Within HSE06 hybrid DFT, sulfur replacing oxygen (S(O)) in B1 MgO (charge +1, spin 1/2, about D2h symmetry, nucleus: Mg with 5 O at 1.95 to 2.14 Å and 1 S at 2.31 Å, 2.31 Å from the atom with the most spin, mean of 2 alike) (remark: the isotropic part lacks core polarization) is found to have a ²⁵Mg principal hyperfine coupling constant of smallest magnitude of 1.58 MHz, a ²⁵Mg HFC principal component Aii (middle in magnitude) of 1.76 MHz and a largest-magnitude principal value of the ²⁵Mg hyperfine tensor of 1.86 MHz.